Formula; Symmetry; System; Theory; Remark; Result; expt.
BaCu2TiS4; I222; -; MACE-MPA-0 (machine-learned potential); -; mean atomic volume 23.5 Å3/atom; -
Lu4AuCu2Ga; R-3m; -; r²SCAN; -; incompressibility 89 GPa; -
CdGa3; Cmmm; uniaxial strain ε = +1% along [010]; r²SCAN; doubtful; "mean Fermi velocity ⟨vF⟩ 12.14 10⁵ m/s; E_strained − E_unstrained 0.349 meV atom⁻¹"; -
Al4CO4; Cmc21; +6.75% shear strain between [010] and [100]; MGGAC; -; "threshold energy for strong absorption (10 per micrometer) 5.904 eV; optical reflectance for 589 nm light 7.534 %; 589 nm refractive index 1.757; absorption index k at 589 nm 0.000; 193 nm refractive index 2.200; absorption index k at 193 nm 0.259"; unstrained Al4CO4 (orthorhombic): refractive index 2.01 (at 589 nm, greatest principal value)